First-principles data

r2SCAN run on titanium silicide Ti5Si3 in P6_3/mcm, No. 193, Zr_Ti center, most stable of the symmetry-inequivalent sites finished: magnetic moment of Zr = 0 μB, relaxation volume = 5.9 Å³, shortest Zr-Si distance = 2.63 Å, shortest Zr-Ti distance = 3.17 Å